initially bare Al(111), after adsorbing 3.6 I per nm², removal of one surface atom as Al(g), 0.83 nm² cell | r2SCAN+rVV10 (remark: not checked against measurements; an upper bound) | minimum removal energy over the sites sampled, any ligands coming from the surface: 4.06 eV
gaseous OsCp2, name: bis(cyclopentadienyl)osmium | PBE0-D3(BJ)//ωB97X-D3(BJ) | vertical IE: 6.96 eV
dissociative electron capture by gaseous AsF2Br to give AsF2 + Br⁻ | PBE0-D3(BJ)//ωB97X-D3(BJ) (remark: not checked against measurements) | thermochemical threshold E_th(0 K): -0.37 eV
Cs adatom on suspended graphene containing a divacancy (DV), at its final position after adsorption | r2SCAN+rVV10 (remark: this method missed its lab check) | vertical distance from the sheet midplane: 2.70 Å